Calculated properties

Crystal  System  Theory  Mass-weighted displacement ΔQ between the charge states (+2/+1) [amu^½ Å]  Largest displacement of an atom between the charge states (+2/+1) [Å]
4H-carborundum  platinum on the silicon site, hexagonal Si site, spin moment 0 μB in charge state +2 and 1 μB in charge state +1  DD-r²SCAN  0.73  0.09
diamond cubic elemental silicon  aluminum in an interstitial position, spin magnetic moments of 1 and 0 μB in charge states +2 and +1, respectively  HISS  0.27  0.01